Computed values

r2SCAN ΔSCF on r2SCAN+rVV10 geometries predicts that a surface Co atom (bonded to 9 Co, and to B and Cl of the adsorbate; 0.1 Å above the adsorbate-free surface's top heavy atom; one of 3 alike) beside the adsorbed product of the step BCl3 → BCl2* + Cl* on adsorbate-free Co (0001) facet (coverage 1.19 per nm²) (remark: its lab check passed, but had no case like this; the product may have lower forms; about the mean of a spin-split line) has an E$_{B}$(Co 2p3/2) − E$_{B}$(substrate Co 2p3/2) of -0.03 eV, a Co 2p3/2 BE shift from the substrate line (initial-state part only) of -0.12 eV and a ΔBE_final(Co 2p3/2) vs. substrate peak of 0.09 eV.